{"compound": "bare Ru(0001)", "system": "RuO4 adsorbed on a full inhibitor layer of butanethiol (bound by BuSH → C4H9S* + ½ H2; 5.7 per nm²), 1.57 nm² cell", "method": "transition-state theory on optB88-vdW//r2SCAN+rVV10", "remark": "not checked against measurements; each molecule is taken to wait as the bound ion; it binds more strongly between the inhibitors; the adsorbed precursor is ionized, so this holds only at about one per cell; with estimated vibrations", "Arrhenius activation energy for molecular desorption (250 °C) [eV]": 1.08, "log10(k_des/s⁻¹) for molecular desorption at 150 °C": 2.5, "log10(k_des/s⁻¹) for molecular desorption at 250 °C": 5.0, "log10(k_des/s⁻¹) for molecular desorption at 350 °C": 6.7}
{"compound": "amorphous SiO2 with one OH group to six Si (modelled as Si36O75H6)", "system": "reaction Si-O + HCl → Si-Cl + H-O of one molecule with one Si-O bond, at one 1.61 Å bond picked for a low transition state, with the attacked Si bonded to 4 O, and the leaving O to 2 Si at an angle of 140° to the bond", "method": "PBE0-D3(BJ) on r2SCAN+rVV10 geometries", "remark": "the glass is a bond-switching model", "calculated Eg(Γ) before the molecule arrives [eV]": 8.32, "calculated cell bandgap at the Γ point with the molecule adjacent, prior to reaction [eV]": 8.16, "calculated Γ-point band gap of the product supercell [eV]": 8.02}
{"compound": "clean Mo(110) surface", "system": "S atom (in C6H5S; bonded to C, and to 3 Mo of the surface) of reacted PhSH (split into C6H5S (on Mo) and H (on Mo)), surface concentration Γ = 0.89 nm⁻²", "method": "r2SCAN on r2SCAN+rVV10 geometries", "remark": "other products may be lower", "ground-state Bader charge of S [e]": -0.47, "Bader charge of S with the core hole (hole charge included) [e]": -0.42, "adsorbate Bader electron gain in the core-hole state (overstates charge transfer)": 0.82}
{"compound": "gaseous RhCp(CO)2", "method": "PBE0-D3(BJ)", "dipole moment (magnitude) [D]": 2.77, "HOMO energy [eV]": -6.05, "calculated frontier orbital energy gap [eV]": 4.96, "E_ZPE [kJ/mol]": 266.1, "Sm° (T = 298 K) [J/(mol K)]": 406}
{"compound": "electron-impact cracking of SnCl(OH)3 gas to Sn(OH)3⁺ + Cl + 2e⁻", "method": "r2SCAN-D4//ωB97X-D3(BJ)", "remark": "not checked against measurements", "thermochemical threshold at 0 K [eV]": 11.79}
{"compound": "bare (0001) facet of β-phase Si3N4", "system": "band of the C-C stretch of CH3 bonded to C (mixed with the rock of CH3 bonded to C; N-C stretch of CH3 bonded to N; the higher in wavenumber of 2 such; one mode per cell) at the reacting site after the step Hf(NEtMe)4 → Hf(NEtMe)3* + NEtMe*, supercell cross-section 1.5 nm²", "method": "DFT-PBEsol", "remark": "not checked against measurements; the product may have lower forms; rough, from few k-points", "IR intensity per cell summed over both in-plane directions [km/mol]": 10}
{"compound": "m-ZrO2 (001) slab in vacuum (P21/c, 6 cation layers)", "system": "2 H2O adsorbed on each surface per 27 Å² cell", "method": "r2SCAN+rVV10", "remark": "not checked against measurements; sensitive to the arrangement of H; the k-mesh can miss a band edge", "bulk-referenced electron affinity (average of the two surfaces) [eV]": 2.25}
{"compound": "non-crystalline In–Ga–Zn oxide with [In]:[Ga]:[Zn] = 1:3:6", "system": "Zn atom (bonded to 5 O; 3.50 Å from the defect) at interstitial H (charge +1; as a hydroxyl; nearest metals Ga at 2.4 Å, Zn at 2.4 Å, Ga at 2.6 Å, In at 2.9 Å and Ga at 3.1 Å)", "method": "HSE06 on r2SCAN geometries", "remark": "such values missed their lab check; a learned potential made the glass", "zinc-67 quadrupolar coupling C_Q [MHz]": -27.6}
{"compound": "bare amorphous InGaZnO4", "system": "reaction H2 → H* + H* (dissociative adsorption), 1.16 nm² cell", "method": "RPBE//r2SCAN+rVV10", "remark": "not checked against measurements; one patch of a glass that a learned potential made", "ΔE_ads of the pre-reaction complex (negative when bound) [eV]": 0.01, "reaction energy (from the separated reactants to the product, at the best site found) [eV]": -0.75}
{"compound": "non-crystalline In–Ga–Zn oxide with [In]:[Ga]:[Zn] = 1:3:2", "system": "O atom (bonded to 2 Ga and 1 Zn; 2.68 Å from the defect) at an O vacancy holding one H (charge +1; as H on metal; the missing O was bonded to 1 In and 2 Ga; nearest metals Ga at 1.9 Å, Ga at 1.9 Å, In at 2.7 Å, Zn at 3.4 Å and In at 3.5 Å)", "method": "DFT-r2SCAN", "remark": "not checked against measurements; a learned potential made the glass; without the cell's charged background, about 0.2 eV higher per unit of positive charge; with the core hole its sign may differ", "O 1s BE shift (initial state only) vs. mean O BE of the defect-free film [eV]": 0.27, "initial-state oxygen 1s core-electron binding energy minus that of the same atom without the defect [eV]": 0.16}
{"compound": "wurtzite Al0.75Sc0.25N with In on 4.17% of the cation sites", "system": "stress-free, one quasi-random Al34Sc12In2N48 cell", "method": "DFT-HSE06", "remark": "this method missed its lab check", "calculated band gap (counting any defect levels) [eV]": 4.77}
{"compound": "gaseous NiPr2", "system": "name: diisopropylaminyl radical", "method": "ωB97M-V//ωB97X-D3(BJ)", "N 2p character of the orbital vacated on vertical ionization [%]": 73, "C 2p character of the orbital vacated on vertical ionization [%]": 18, "H 1s character of the orbital vacated on vertical ionization [%]": 6, "√⟨r²⟩ of the orbital emptied upon vertical ionization [Å]": 1.5}
{"compound": "dipolar dissociation (DD) channel e⁻ + TaF3(NH2) → [NH2]⁻ + [TaF3]⁺ + e⁻ (gas phase)", "method": "CCSD(T)//ωB97X-D3(BJ)", "remark": "not checked against measurements", "thermochemical threshold at 0 K [eV]": 11.15}
{"compound": "bare Rh(111)", "system": "C atom (in C4H13NSi2; bonded to 3 H and Si; one of 4 alike) of reacted SiMe3(NHSiMe3) (split into C4H13NSi2 (on Rh) and 2 × CH3 (on Rh)), coverage 1.01 per nm²", "method": "r2SCAN ΔSCF on r2SCAN+rVV10 geometries", "remark": "its lab check passed, but had no case like this; other products may be lower; the hole is probably overscreened in this small cell", "carbon 1s electron binding energy below the Fermi level after calibration against a single experimental peak [eV]": 284.28}
{"compound": "the aqueous cleavage of the Si-N bond of Si(NHSiH3)2F-NHSiH3 (a cluster model of silicon nitride) by water (helped by HF)", "system": "3 further explicit waters, etchant at 1 mol/L, associative path", "method": "ωB97M-V/SMD//B3LYP-D4", "remark": "this method missed its lab check", "relative electronic energy of TS3 (Si-N scission, separated reactants set to zero) [kJ/mol]": -36.6, "E_elec(PC) rel. to isolated reactants [kJ/mol]": -77.7}
{"compound": "pristine Ru(0001) compared with an amorphous Si3N4 surface carrying 4.3 NH2 and 4.3 NH groups per nm²", "system": "initial uptake of bis(ethylcyclopentadienyl)ruthenium after the inhibitor 1,2,4-triazole (100 Pa; a layer with a one-molecule gap in each cell wherever it stays), precursor supplied at 10 Pa", "method": "transition-state theory on rev-vdW-DF2//r2SCAN+rVV10 (no better than guessing on published processes)", "remark": "this method missed its lab check on sticking probabilities; first steps on ideal surfaces, not a film's selectivity; one patch of a glass that a learned potential made; the slab has a lower form; this approach missed its lab check on selectivity; uptake on Ru(0001) may be too high; uptake on Si3N4 is rough", "base-10 logarithm of the uptake rate on Ru(0001) relative to Si3N4 at 150 °C": 24.2, "base-10 logarithm of the uptake rate on Ru(0001) relative to Si3N4 at 250 °C": 19.9, "base-10 logarithm of the uptake rate on Ru(0001) relative to Si3N4 at 350 °C": 16.8}
{"compound": "dissociation of adsorbed BO into adsorbed B and O on Al/Ni-terminated NiAl(110)", "method": "harmonic transition-state theory on optB88-vdW//rev-vdW-DF2", "remark": "the same calculation in rev-vdW-DF2 missed its lab check on barriers; the barrier may be too low, as DFT didn't follow the whole path", "lg(k_fwd/s⁻¹) at 200 °C": -2.4, "lg(k_fwd/s⁻¹) at 300 °C": 0.2, "lg(k_fwd/s⁻¹) at 400 °C": 2.0, "log10 kb (s⁻¹ per site, unit coverages) at 300 °C": 6.4}
{"compound": "anatase titanium dioxide", "space_group": "I41/amd", "system": "Mg interstitial, using elemental reference phases for the atomic chemical potentials", "method": "rev-vdW-DF2 with HSE06 band edges", "remark": "a lower state may be missing; not checked against measurements", "E_form (EF at midgap) [eV]": -4.50, "most stable charge state with the Fermi level at midgap [e]": 2}
{"compound": "adsorbed SiHCl3 on alpha-cristobalite SiO2(101), 4.9 single SiOH/nm²", "system": "molecular adsorption, coverage 0.61 nm⁻²", "method": "r2SCAN+rVV10", "Q_Bader(adsorbate), net [e]": 0.02, "vacuum level shift ΔE_vac due to adsorption [eV]": 0.00}
{"compound": "α-gallium nitride", "system": "Sn substitutional on Ga neighboring a H interstitial, charge 0, Cs symmetry, local vibrational mode: the 3rd highest of 3", "method": "DFT-r2SCAN", "kinetic energy distribution (KED) fraction for the H atom in the defect": 0.93, "angle between the c axis and the displacement of the defect H atom [°]": 16}
{"compound": "model native oxide of Mo: a-MoO3, 4.1 OH nm⁻²", "system": "reaction Hacac → acac* + H* (by O-H scission; Hacac = acetylacetone (enol)), simulation cell cross-section 1.46 nm²", "method": "HSE06-D3(BJ)//r2SCAN+rVV10", "remark": "not checked against measurements; one patch of a glass that a learned potential made; the product is barely a minimum", "reaction energy to the adsorbed products, relative to the separated reactants [eV]": -0.55}
{"compound": "a shorted capacitor of polar (Pca21) ZrO2 (001) between Ir(111) electrodes", "system": "8 cation planes thick, fcc Ir strained to fit the film, abrupt single-domain model, polarization counted from cubic fluorite", "method": "TASK on r2SCAN+rVV10 geometries", "remark": "not checked against measurements; the electrode is strained by up to 6.2%", "out-of-plane electric field in the film (negative when opposite to the polarization) [MV/cm]": -1.7}
{"compound": "Si(111), with one Cl on each top Si atom", "system": "etch step (*Si)3SiCl + Cl2(g) → (*Si)2SiCl2 + *SiCl (Cl2 breaking the Si-Si back bond), 1.15 nm² cell", "method": "RPBE//r2SCAN+rVV10", "remark": "not checked against measurements; a ligand bridges two atoms, which the equation doesn't show", "reaction energy referenced to the separated reactants [eV]": 2.48}
{"compound": "a Si dangling bond (backed by two C and one N) near the interface of nitrided SiO2 on 4H-SiC(11-20)", "system": "0.6 Å into the 4H-SiC from interface 1, total charge 0, reaction: Si-H + HF → Si-F + H2", "method": "r2SCAN+rVV10", "remark": "one path at one site in one model; the products have a lower arrangement; not checked against measurements", "final-state energy minus the summed energies of the separate neutral passivated site and gas-phase HF molecule [eV]": -0.72}
{"compound": "the gas-phase ion-pair formation e⁻ + HfCl3Br → HfCl3⁺ + Br⁻ + e⁻", "method": "r2SCAN-D4//ωB97X-D3(BJ)", "remark": "not checked against measurements", "thermochemical threshold at 0 K [eV]": 9.02}
{"compound": "amorphous HfO2 with 6.7 OH per nm²", "system": "chlorotrimethylsilane adsorbed, 1.19 nm² cell", "method": "r2SCAN+rVV10", "remark": "not checked against measurements; one patch of a glass that a learned potential made", "molecular ΔE_ads (negative for binding) [eV]": -0.86}
{"compound": "the gas-phase dissociation InMe(acac)⁺ → In(acac) + CH3⁺", "system": "acac: acetylacetonato", "method": "ωB97M-V//ωB97X-D3(BJ)", "remark": "not checked against measurements", "dissociation energy D_0 [eV]": 4.74}
{"compound": "hexagonal AlTi2C", "space_group": "P63/mmc", "system": "O at a vacancy trap on the C sublattice, O coordinated by 6 Ti, vacancy formation energy included, O referenced to O2 gas and removed C to elemental C", "method": "PBEsol on rescaled r2SCAN geometries", "remark": "not checked against measurements", "dissolution energy neglecting zero-point vibrations [eV]": -3.77, "zero-point-corrected dissolution energy (zero-point term from r²SCAN) [eV]": -3.73}
{"compound": "the aqueous conversion of [Fe(C2O4)(OH)(H2O)3] (octahedral, sextet, ligand bound by 2 carboxyl O) to [Fe(C2O4)(OH)(H2O)2] (trigonal bipyramidal, sextet, ligand bound by 2 carboxyl O)", "system": "balanced by liquid water; ligand, in any protonation state: oxalate", "method": "r2SCAN-D4/SMD//B3LYP-D4 with no outer waters", "remark": "not checked against measurements", "ΔG⦵ at 25 °C [kJ/mol]": 7.0}
{"compound": "epsilon-InAu3", "system": "r2SCAN cell and atomic positions, with b > c > a", "method": "HSE06 + Boltzmann transport with a constant mean free path", "remark": "the same calculation in r2SCAN missed its lab check; the mean Hall coefficient's sign depends on the scattering that is assumed", "ordinary Hall effect (OHE) coefficient in a weak a-axis magnetic field at 295 K (negative for electrons) [×10⁻¹⁰ m³/C]": -0.183, "ordinary Hall coefficient for B ∥ b and ωcτ ≪ 1 at 295 K (RH < 0 for electrons) [×10⁻¹⁰ m³/C]": 1.02, "ordinary Hall resistivity per unit field ρH/B at 295 K for weak B along c (negative for electron-like conduction) [×10⁻¹⁰ m³/C]": 0.685, "295 K ordinary Hall coeff. (low field, avg. over directions, − for electrons, + for holes) [×10⁻¹⁰ m³/C]": 0.509}
{"compound": "6-layer stack of H-MoTe2 in AbA BcB CaC AbA BcB CaC stacking", "system": "stacking listed bottom to top, anions in uppercase", "method": "rev-vdW-DF2 with spin-orbit coupling", "remark": "not checked against measurements", "vacuum-aligned VBM at K (upper-side vacuum) [eV]": -4.956, "layer 1 contribution to the VBM (layers counted from the bottom) [%]": 0.00, "layer 2 contribution to the VBM (layers counted from the bottom) [%]": 0.00, "layer 3 contribution to the VBM (layers counted from the bottom) [%]": 0.00, "layer 4 contribution to the VBM (layers counted from the bottom) [%]": 0.00, "layer 5 contribution to the VBM (layers counted from the bottom) [%]": 2}
{"compound": "fcc Al(111)/O (14.5 atoms/nm²)/fcc Al(111) interface", "system": "bottom-up stacking order, aligned close-packed rows, the two electrodes twinned with respect to each other", "method": "PBEsol + Landauer transport", "remark": "the same calculation in r2SCAN missed its lab check on sharp joins of pure metals; an idealized interface", "areal resistance [fΩ m²]": 6.45, "electron reflection coefficient R (mean) [%]": 90.5, "Landauer conductance per unit area [×10¹⁵ S/m²]": 0.1404}